First-principles data

According to r2SCAN+rVV10, Ba1 Pb4 Te5 [Immm, #71] has a nearest-neighbour Pb–Te distance of 3.22 Å and a nearest-neighbour Ba–Te distance of 3.31 Å. At the r2SCAN+U level, H2 O12 Pu1 S3 [P-1, #2] shows a nearest-neighbour H–O distance of 0.98 Å, a nearest-neighbour S–O distance of 1.45 Å and a nearest-neighbour Pu–O distance of 2.28 Å. According to r2SCAN, Ca6 In1 Zn5 [Cmmm, #65] has a nearest-neighbour Ca–Zn distance of 3.14 Å and a nearest-neighbour Ca–In distance of 3.24 Å. At the r2SCAN+rVV10 level, C$_8$H$_7$F$_3$O$_6$PbS [P-1, #2] shows a nearest-neighbour H–O distance of 0.97 Å, a nearest-neighbour H–C distance of 1.08 Å, a nearest-neighbour C–O distance of 1.29 Å, a nearest-neighbour C–F distance of 1.33 Å, a nearest-neighbour O–S distance of 1.44 Å and a nearest-neighbour Pb–O distance of 2.33 Å. At the r2SCAN level, Ga1 O6 Pr1 Te1 [P-31c, #163] shows a nearest-neighbour Te–O distance of 1.93 Å, a nearest-neighbour Ga–O distance of 1.98 Å and a nearest-neighbour Pr–O distance of 2.43 Å. At the r2SCAN+rVV10 level, Br1 K1 S6 [P-1, #2] shows a S–S nearest-neighbor distance of 2.05 Å and a nearest-neighbour K–Br distance of 3.11 Å. At the r2SCAN level, Al2 Mn1 [C2/c, #15] shows a nearest-neighbour Mn–Al distance of 2.64 Å. At the r2SCAN level, Fe4 Hf1 Zn1 [F-43m, #216] shows a Fe–Fe nearest-neighbor distance of 2.42 Å, a nearest-neighbour Fe–Zn distance of 2.85 Å and a nearest-neighbour Hf–Fe distance of 2.85 Å. According to r2SCAN, Ag2 Au8 Zn1 [C2/m, #12] has a nearest-neighbour Au–Zn distance of 2.81 Å, an Au–Au nearest-neighbor distance of 2.84 Å and a nearest-neighbour Ag–Au distance of 2.88 Å. According to r2SCAN, In1 Sc2 Se4 [Cmcm, #63] has a nearest-neighbour Sc–Se distance of 2.68 Å and a nearest-neighbour In–Se distance of 2.78 Å. At the r2SCAN level, Ge3 Se7 Y10 [C2/m, #12] shows a nearest-neighbour Y–Ge distance of 2.82 Å and a nearest-neighbour Y–Se distance of 2.90 Å. At the r2SCAN level, Nb3 Ru4 Ti1 [P4/mmm, #123] shows a nearest-neighbour Ti–Ru distance of 2.65 Å and a nearest-neighbour Nb–Ru distance of 2.66 Å.